Computed values

LC-ωPBE run on Si dangling bond (backed by two O and one Ge) near the interface of SiO2 on Ge(001), 1.1 Å into the amorphous SiO2 from interface 2, total charge 0, reaction: Si• + H2O → Si-OH + H (remark: one path at one site in one model; the bonds that change differ from those named; the released atom ends up bonded, not free; an end point may not be fully relaxed; more than one step, with one saddle converged; not checked against measurements) finished: energy of the transition state with respect to the neutral dangling bond plus free H2O = 0.46 eV
transition-state theory on rev-vdW-DF2//r2SCAN+rVV10 run on W (110), bare, reaction HfCl4 → HfCl3* + Cl* at a full inhibitor layer of (dimethylamino)trimethylsilane (bound by SiMe3(NMe2) → SiC5H14N* + ½ H2; 2.0 per nm²), less one molecule per cell,, 1.48 nm² cell, gas at 10 Pa (remark: not checked against measurements; the product can fall back, so it assumes a further step that takes 1 s; with estimated vibrations) finished: base-10 logarithm of the per-site net rate in s⁻¹ at 150 °C, assuming no competing reactions = -2.3, base-10 logarithm of the per-site net rate in s⁻¹ at 250 °C, assuming no competing reactions = -1.7, base-10 logarithm of the per-site net rate in s⁻¹ at 350 °C, assuming no competing reactions = -1.4
HISS run on diamond cubic silicon in Fd-3m, interstitial Ca (Ca_i), net spin 1 μB at charge +1 and 2 μB at charge 0 (remark: the spin is unsure; depends on the cell's size; such values missed their lab check) finished: PL band width W(0 K) for hole capture by the 0 state = 0.06 eV
LAK on r2SCAN geometries run on amorphous ternary oxide containing indium and zinc in a mole ratio of 1 to 1, O atom (bonded to 2 In and 2 Zn; to 3 In and 2 Zn without the defect; 3.20 Å from the defect) at an O vacancy holding one H (charge +1; as H on metal; the missing O was bonded to 4 In; nearest metals In at 2.1 Å, In at 2.2 Å, In at 2.8 Å, Zn at 3.2 Å and In at 3.2 Å) (remark: such values missed their lab check; a learned potential made the glass; includes a lasting rearrangement of the glass) finished: electric quadrupole coupling constant C_Q of the O-17 nucleus = 4.44 MHz
ωB97X-D3(BJ) run on reactant complex of the gas-phase reaction Zr(N(CH3)2)4 + cyclo[NHSiH2NHSiH2] → Zr(cyclo[NSiH2NHSiH2])(N(CH3)2)3 + HN(CH3)2, singlet; second reactant: a molecular model of a silazane ring of two Si; surface modeled: silicon nitride finished: distance between the Zr and N atoms whose bond is broken in the reaction = 2.30 angstrom, bond order (Mayer) of the Zr–N bond broken on going from reactants to products = 0.40, distance between the H and N atoms whose bond is broken in the reaction = 1.01 angstrom, bond order (Mayer) of the H–N bond broken on going from reactants to products = 0.91, Zr–N separation for the bond created by the reaction = 2.45 angstrom, Mayer bond order of the Zr–N bond formed in the reaction = 0.32
scalar-relativistic MP2 run on isolated neutral V–Zn atom pair, lowest electronic state found, relative to the separate atoms (remark: not checked against measurements) finished: interatomic potential at 0.25 Å = 7528.7 eV, interatomic potential at 0.3 Å = 4864.1 eV, interatomic potential at 0.35 Å = 3322.4 eV, interatomic potential at 0.4 Å = 2370.7 eV, interatomic potential at 0.45 Å = 1662.7 eV, interatomic potential at 0.5 Å = 1168.1 eV
PBE0-D3(BJ)//ωB97X-D3(BJ) run on gas-phase dissociative ionization e⁻ + GaHMeCl → GaMeCl + H⁺ + 2 e⁻ (remark: not checked against measurements) finished: thermochemical threshold at 0 K = 16.81 eV
PBE0-D3(BJ)//ωB97X-D3(BJ) run on gas-phase dissociative ionization e⁻ + SiHMe2 → SiHMe⁺ + CH3 + 2 e⁻ (remark: not checked against measurements) finished: thermochemical threshold at 0 K = 11.05 eV
PBE0-D3(BJ)//ωB97X-D3(BJ) run on gaseous MnBr(CO)3⁻, doublet, anion of: bromotricarbonylmanganese finished: change in electronic energy from doublet to quartet = 0.31 eV
r2SCAN+rVV10 run on hydroxylated α-Al2O3(0001) surface with 15.3 bridging OH groups per nm², O atom (in C12H27HfO3; bonded to C and Hf; accepting an H bond from O; O-C 1.42 Å, O-Hf 2.00 Å; one of 2 alike) of the adsorbed product of the step O-H* + Hf(OtBu)4 → O-Hf(OtBu)3* + tBuOH, coverage 0.73 per nm² (remark: the product may have lower forms) finished: H-to-acceptor distance in the hydrogen bond received from oxygen = 1.79 angstrom, height relative to the topmost heavy atom of the surface before adsorption = 2.3 angstrom
r2SCAN+rVV10 run on AlEt3 adsorbed on bare Cu(111), coverage 1.14 per nm², intact finished: Bader charge on the adsorbate (net, positive for electron loss) = 0.19 e, Δφ upon adsorption = -0.65 eV
LAK + Boltzmann transport with a constant mean free path run on SrAu2 in Imma, r2SCAN structure, axes a < b < c (remark: not checked against measurements) finished: transverse orbital magnetoresistance ratio averaged over three axes for field times mean free path of 100 T nm = 2.1 %, transverse orbital magnetoresistance ratio averaged over three axes for field times mean free path of 1000 T nm = 47 %, three-axis-averaged longitudinal orbital magnetoresistance at Bλ = 100 T·nm = 0.97 %, three-axis-averaged longitudinal orbital magnetoresistance at Bλ = 1000 T·nm = 15 %
CCSD(T)//ωB97X-D3(BJ) run on gaseous Si(SiH3)3, name: tris(silyl)silicon (remark: not checked against measurements) finished: IE_v = 7.82 eV, electron affinity (vertical) = 1.75 eV, adiabatic electron affinity = 2.46 eV, vertical detachment energy of the anion = 3.34 eV
r2SCAN ΔSCF run on zinc-blende Si0.5Ge0.5, interstitial O (O_i), an ordered alloy, charge 0, atom: Ge with 1 O at 1.80 Å and 3 Si at 2.37 Å, 1.8 Å from the defect (remark: such values missed their lab check; one k-point can split like atoms by about 0.3 eV) finished: Ge 2p initial-state CLS vs. defect-free bulk = 0.13 eV, core-hole screening component of the germanium 2p XPS chemical shift vs. the defect-free crystal = 0.24 eV
r2SCAN+rVV10//rev-vdW-DF2 run on cyclo[CCCH2CH2CCHCH2CH] adsorbed on Ir(111) (remark: the same calculation in rev-vdW-DF2 missed its lab check) finished: formation energy referenced to gas-phase CH4 and H2 = 7.27 eV
LAK on r2SCAN geometries run on amorphous InGaZnO4, O atom (bonded to 2 In, 1 Ga and 1 Zn; 2.99 Å from the defect) at an O vacancy holding two H (charge +2; as one H on metal and a hydroxyl; the missing O was bonded to 3 In and 1 Zn; nearest metals Zn at 1.7 Å, In at 2.2 Å, In at 2.3 Å, In at 2.5 Å and Zn at 3.0 Å) (remark: such values missed their lab check; a learned potential made the glass) finished: electric quadrupole coupling constant C_Q of the O-17 nucleus = 2.88 MHz